Computed values

When cubic CrTl intermetallic (Fd-3m) is calculated with SevenNet-0 (machine-learned potential), the cell volume per atom is 21.8 Å3/atom.
When Mg2ScTaO6 (R3) is calculated with DFT-r2SCAN, the bulk modulus K is 175 GPa.
When tetragonal CsRb2PO4 (I-42m) is calculated with DFT-r2SCAN, the ΔH_f is -2.34 eV/atom.
We ran MACE-MPA-0 (machine-learned potential) on Ca2RuAgO6 (R3) and found that its ΔH_f is -1.72 eV/atom.
When cubic iron germanide Fe7Ge (Fm-3m) is calculated with DFT-r2SCAN, the magnetic moment per atom is 2.36 μB per atom.
When rhombohedral Y2Hf2Ni3 intermetallic (R-3m) is calculated with SevenNet-0 (machine-learned potential), the cell volume per atom is 20.3 Å3/atom.
We ran DFT-r2SCAN on GaAl5P4Sb2 (Cm) and found that its directionally averaged hole effective mass (harmonic mean) is 0.318 m_e.
We ran DFT (LDA) on tetragonal magnesium bismuth iodide Mg2BiI (P4/mmm) (remark: doubtful: it includes the strain energy of another functional's geometry) and found that its ΔH_f is -0.56 eV/atom.
When tetragonal Ca2MgAu4Ga3 intermetallic (P-4m2) is calculated with r2SCAN+SOC, the ΔH_f is -0.65 eV/atom.
When tetragonal Co4Ga intermetallic (I4/m) (ε_biax = -2.4% in the (001) plane) is calculated with DFT (LDA), the mean density of states in a window of roughly ±0.2 eV centred on E_F is 1.379 states/eV per atom, the spin polarization ratio near the Fermi energy is -53.62 %, the largest atomic spin magnetic moment is 1.187 μ_B, the magnetocrystalline anisotropy energy (MAE, easy axis positive) is 0.095 meV/atom, the magneto-crystalline anisotropy energy (MAE) per volume (positive values favour an easy axis) is 1.483 MJ/m³ and the orbital moment of the most magnetic element is 0.057 μ_B.
When trigonal Ag2Ni intermetallic (P-3m1) is calculated with EAM (force field), the G_VRH is 38.41 GPa, the E_Hill is 103.6 GPa, the second-order elastic constant C11 is 177.8 GPa, the second-order elastic constant C12 is 86.95 GPa, the second-order elastic constant C13 is 75.39 GPa and the second-order elastic constant C33 is 194.3 GPa.
When monoclinic ordered MgPb2I5.5Br0.5 (Pm) is calculated with rVV10, the average distance from the Mg site to its 6 nearest neighbors is 2.978 Å.
We ran vdW-DF-cx on triclinic C12H36Cl12O6S6Tc3 (P-1) (external pressure of 3 GPa) and found that its largest atomic spin magnetic moment is 2.287 μ_B.
We ran DFT-r2SCAN on tetragonal V6WFe intermetallic (P4/mmm) and found that its theoretical density is 8.642 g/cm^3, its mean nearest-neighbor separation is 2.556 Å, its cell parameter a is 4.183 Å, its c-axis length is 5.988 Å and its average distance from the Fe site to its 8 nearest neighbors is 2.540 Å.
We ran PET-OMat-S (machine-learned potential) on orthorhombic hafnium zirconium nickel germanide HfZr2Ni4Ge4 (Immm) and found that its G_VRH is 77.75 GPa, its E_Hill is 198.9 GPa, its Poisson's ratio (Voigt–Reuss–Hill average) is 0.279, its v_L (polycrystal) is 5.363 km/s, its transverse sound velocity v_t of the polycrystalline aggregate is 2.969 km/s and its elastic Debye temperature θ_D is 397.8 K.
We ran PET-OMAD-S (machine-learned potential) on orthorhombic vanadium chromium boride VCrB2 (Amm2) ((001) biaxial strain, ε_∥ = +2.25%, ε_⊥ = 0) and found that its strain-induced change in total energy is 16.57 meV/atom and its ⟨σ_∥⟩ (tension positive) is 13.17 GPa.
We ran HSE06+D3 on triclinic C4H8N3O4P (P1) (external pressure of 1.5 GPa) and found that its computed direct band gap is 4.573 eV.
When monoclinic rubidium sodium zinc oxide RbNaZn3O4 (Cm) is calculated with DFT-r2SCAN (remark: doubtful), the directionally averaged hole effective mass (harmonic mean) is 1.310 m_e.
When tetragonal Pb2ScO3F (P4/nmm) is calculated with LAK, the computed direct band gap is 2.739 eV.
We ran RPA@r2SCAN on rhombohedral HgTlAsSe (R3m) and found that its ΔH_f is -0.03 eV/atom.
We ran PET-OMat-S (machine-learned potential) on Cs2CaMn2Te4 (C2/m) (+2.4% biaxial strain in the (010) plane, other dimensions held) and found that its strain-induced change in total energy is 5.285 meV/atom and its ⟨σ_∥⟩ (tension positive) is 0.861 GPa.
We ran TPSS on monoclinic titanium molybdenum nitride TiMo3N4 (P2/m) (ε_biax = +4.5% in the (001) plane) and found that its mean density of states in a window of roughly ±0.2 eV centred on E_F is 0.513 states/eV per atom.
We ran LDA+SOC on ZnRhTe (F-43m) and found that its average electron speed at the Fermi level is 5.883 10⁵ m/s.
When monoclinic ordered RbNaCuSb0.5P0.5 (Pm) is calculated with DFT-r2SCAN, the computed band gap is 0.48 eV.